Simulation summary

formula, symmetry, system, lab value, functional, remark, result
AuCoNbY, #38, P = 12 GPa, -, LDA, "doubtful: the average over energy may be far from the value at the Fermi level itself, and can even change the other way", density of states N(E) averaged over approximately E_F ± 0.2 eV 0.541 states/eV per atom
TiZrPtS6, -, "nanosheet, +3% equibiaxial in-plane strain", -, PBE, -, effective mass of electrons 1.08 mₑ
Al2S3 (aluminium sulfide), #169, P = 2 GPa, -, PET-OMat-S (machine-learned potential), -, volume per atom 20.7 Å3/atom
hcp Re, P63/mmc, -, bulk modulus 368 GPa, EAM (force field), -, bulk elastic modulus 382 GPa
CaRb2H4, #139, "biaxially strained by -3% in the (110) plane, cell otherwise fixed", -, PET-MAD-S 1.6 (machine-learned potential), -, wavenumber of the lowest-lying optical phonon at the Brillouin zone centre (negative if imaginary) 62.77 1/cm
BaSrHf2O6, P4/mmm, -1.5% biaxial strain in the (001) plane, -, PBEsol, -, cell parameter a 4.059 Å; lattice parameter c 8.299 Å; density 8.233 g cm⁻³; mean NN distance 2.206 Å; smallest first-neighbour distance of barium 2.870 Å; maximum first-shell bond length around barium 2.939 Å
InLi4Ge, #187, -, -, PET-MAD-S 1.6 (machine-learned potential), -, isotropic shear modulus μ (Hill approximation) 14.01 GPa; aggregate Young's modulus Y (VRH) 36.61 GPa; C11 71.94 GPa; C12 21.85 GPa; C13 3.49 GPa; C33 82.65 GPa
Sb2Os2O7, #227, -, -, SevenNet-0 (machine-learned potential), -, "longitudinal wave speed c_L in a polycrystal 5.806 km/s; speed of sound (shear waves, polycrystal) 2.765 km/s; elastic-constant Debye temperature T_D 402.5 K"